Simulation summary

crystal & theory & remark & reaction energy with each species adsorbed separately [eV] \\
\hline
NH* + * → H* + N* on Rh(100), with * a surface site & rev-vdW-DF2 & not checked against measurements & 0.20 \\